compound  case  theory  remark  electron work function [eV]
Ta2CS2  sheet  r²SCAN  -  5.53
S₂Ta  two-dimensional crystal, +0.8% in-plane biaxial strain  r²SCAN  -  6.09
FeSe  two-dimensional crystal, +0.5% in-plane biaxial strain  GGA-PBEsol  doubtful  4.41